{"formula": "non-crystalline InGaZnO4 formed by cooling at 270 kelvin per picosecond", "case": "Zn atom (bonded to 3 O; 3.05 Å from the defect) at an O vacancy holding two H (charge +2; as one H on metal and a hydroxyl; the missing O was bonded to 1 In, 1 Ga and 2 Zn; nearest metals Ga at 1.8 Å, Zn at 2.1 Å, In at 2.3 Å, Zn at 2.5 Å and Zn at 3.3 Å)", "xc": "DFT-r2SCAN", "remark": "such values missed their lab check; a learned potential made the glass", "quadrupole coupling C_Q of ⁶⁷Zn [MHz]": 47.8, "field-gradient asymmetry η": 0.49}
{"formula": "amorphous Ga-Zn oxide (Ga:Zn = 1:5)", "case": "Zn atom (bonded to 4 O; 3.16 Å from the defect) at interstitial H (charge -1; as H on metal; nearest metals Zn at 1.6 Å, Zn at 2.7 Å, Zn at 2.8 Å, Zn at 3.0 Å and Zn at 3.2 Å)", "xc": "DFT-r2SCAN", "remark": "such values missed their lab check; a learned potential made the glass; usually not the lowest form at this charge; includes a lasting rearrangement of the glass", "quadrupole coupling C_Q of ⁶⁷Zn [MHz]": -20.9, "field-gradient asymmetry η": 0.30}
{"formula": "amorphous indium gallium zinc oxide with an atomic ratio of In:Ga:Zn = 3:1:2", "case": "Zn atom (bonded to 5 O; to 4 O without the defect; 3.43 Å from the defect) at an O vacancy holding one H (charge +1; as H on metal; the missing O was bonded to 1 In, 1 Ga and 2 Zn; nearest metals Ga at 1.7 Å, In at 2.2 Å, Zn at 2.9 Å, Zn at 3.0 Å and Zn at 3.0 Å)", "xc": "HSE06 on r2SCAN geometries", "remark": "such values missed their lab check; a learned potential made the glass; includes a lasting rearrangement of the glass", "quadrupole coupling C_Q of ⁶⁷Zn [MHz]": -23.6}
{"formula": "a-InZnO (In:Zn = 1:5)", "case": "Zn atom (bonded to 4 O; 2.90 Å from the defect) at interstitial H (charge +1; as a hydroxyl; nearest metals Zn at 2.5 Å, Zn at 2.5 Å, Zn at 2.5 Å, Zn at 2.6 Å and Zn at 2.7 Å)", "xc": "HSE06 on r2SCAN geometries", "remark": "such values missed their lab check; a learned potential made the glass; the sign means little, as η is near 1", "quadrupole coupling C_Q of ⁶⁷Zn [MHz]": -18.5}
{"formula": "amorphous indium gallium zinc oxide with an atomic ratio of In:Ga:Zn = 4:2:3", "case": "Zn atom (bonded to 4 O; 2.83 Å from the defect) at an O vacancy holding one H (charge +1; as H on metal; the missing O was bonded to 3 In; nearest metals In at 2.0 Å, In at 2.5 Å, Zn at 2.8 Å, In at 2.9 Å and In at 3.3 Å)", "xc": "LAK on r2SCAN geometries", "remark": "such values missed their lab check; a learned potential made the glass", "quadrupole coupling C_Q of ⁶⁷Zn [MHz]": -20.3}
{"formula": "amorphous In-Ga-Zn oxide (In:Ga:Zn = 1:3:6)", "case": "Zn atom (bonded to 4 O at 1.90 to 2.01 Å), defect-free, quenched sample 2", "xc": "HSE06 on r2SCAN geometries", "remark": "such values missed their lab check; a learned potential made the glass", "quadrupole coupling C_Q of ⁶⁷Zn [MHz]": 18.4}
{"formula": "amorphous indium gallium zinc oxide with an atomic ratio of In:Ga:Zn = 1:1:4", "case": "Zn atom (bonded to 4 O; 3.33 Å from the defect) at an O vacancy (charge 0; the missing O was bonded to 1 In, 1 Ga and 1 Zn; nearest metals In at 1.1 Å, Zn at 1.8 Å, Ga at 2.9 Å, Zn at 3.1 Å and Zn at 3.3 Å)", "xc": "DFT-r2SCAN", "remark": "such values missed their lab check; a learned potential made the glass", "quadrupole coupling C_Q of ⁶⁷Zn [MHz]": -14.2, "field-gradient asymmetry η": 0.60}
{"formula": "a-GaZnO (Ga:Zn = 1:2)", "case": "Zn atom (bonded to 4 O; 3.41 Å from the defect) at an O vacancy holding two H (charge 0; as two H on metals; the missing O was bonded to 1 Ga and 3 Zn; nearest metals Zn at 1.6 Å, Ga at 1.9 Å, Zn at 1.9 Å, Zn at 3.0 Å and Zn at 3.2 Å)", "xc": "HSE06 on r2SCAN geometries", "remark": "such values missed their lab check; a learned potential made the glass", "quadrupole coupling C_Q of ⁶⁷Zn [MHz]": 32.6}
{"formula": "amorphous indium gallium zinc oxide with an atomic ratio of In:Ga:Zn = 5:1:6", "case": "Zn atom (bonded to 4 O at 2.01 to 2.08 Å), pristine, quenched model 2", "xc": "DFT-r2SCAN", "remark": "such values missed their lab check; a learned potential made the glass", "quadrupole coupling C_Q of ⁶⁷Zn [MHz]": 21.6, "field-gradient asymmetry η": 0.26}
{"formula": "a-InZnO (In:Zn = 2:1)", "case": "Zn atom (bonded to 4 O at 1.90 to 2.08 Å), pristine, quenched model 2", "xc": "DFT-r2SCAN", "remark": "such values missed their lab check; a learned potential made the glass; the sign means little, as η is near 1", "quadrupole coupling C_Q of ⁶⁷Zn [MHz]": 24.2, "field-gradient asymmetry η": 0.92}
{"formula": "a-InZnO (In:Zn = 1:1)", "case": "Zn atom (bonded to 4 O; 2.66 Å from the defect) at interstitial H (charge -1; as a hydroxyl; nearest metals Zn at 2.7 Å, In at 2.7 Å, In at 2.8 Å, Zn at 2.8 Å and In at 3.0 Å)", "xc": "LAK on r2SCAN geometries", "remark": "such values missed their lab check; a learned potential made the glass; it may ionize in a larger cell; metals trap two of the electrons, and in HSE06 such forms are almost never as stable as charge +1; includes a lasting rearrangement of the glass; the sign means little, as η is near 1", "quadrupole coupling C_Q of ⁶⁷Zn [MHz]": 26.7}
{"formula": "amorphous In-Zn oxide (In:Zn = 1:2)", "case": "Zn atom (bonded to 5 O at 2.00 to 2.30 Å), defect-free, quenched sample 2", "xc": "r2SCAN with semicore states", "remark": "such values missed their lab check; a learned potential made the glass", "quadrupole coupling C_Q of ⁶⁷Zn [MHz]": 17.3}
{"formula": "a-InZnO (In:Zn = 1:3)", "case": "Zn atom (bonded to 4 O; 3.32 Å from the defect) at interstitial H (charge -1; as a hydroxyl; nearest metals Zn at 2.2 Å, In at 2.4 Å, Zn at 2.5 Å, In at 2.6 Å and Zn at 2.6 Å)", "xc": "DFT-r2SCAN", "remark": "such values missed their lab check; a learned potential made the glass; it may ionize in a larger cell; metals trap two of the electrons, and in HSE06 such forms are almost never as stable as charge +1; includes a lasting rearrangement of the glass", "quadrupole coupling C_Q of ⁶⁷Zn [MHz]": -7.9, "field-gradient asymmetry η": 0.58}
{"formula": "amorphous indium gallium zinc oxide with an atomic ratio of In:Ga:Zn = 2:1:1", "case": "Zn atom (bonded to 4 O; 3.05 Å from the defect) at interstitial H (charge -1; as H on metal; nearest metals In at 1.8 Å, In at 2.3 Å, Zn at 2.4 Å, Zn at 3.0 Å and Zn at 3.1 Å)", "xc": "DFT-r2SCAN", "remark": "such values missed their lab check; a learned potential made the glass; usually not the lowest form at this charge", "quadrupole coupling C_Q of ⁶⁷Zn [MHz]": -19.4, "field-gradient asymmetry η": 0.58}
{"formula": "amorphous indium gallium zinc oxide with an atomic ratio of In:Ga:Zn = 4:1:1", "case": "Zn atom (bonded to 4 O and 1 H; to 4 O without the defect; 2.24 Å from the defect) at interstitial H (charge -1; as H on metal; nearest metals In at 1.8 Å, In at 2.1 Å, Zn at 2.2 Å, Zn at 2.8 Å and Ga at 3.0 Å)", "xc": "LAK on r2SCAN geometries", "remark": "such values missed their lab check; a learned potential made the glass; the structure isn't a minimum in HSE06; usually not the lowest form at this charge; the sign means little, as η is near 1", "quadrupole coupling C_Q of ⁶⁷Zn [MHz]": -26.1}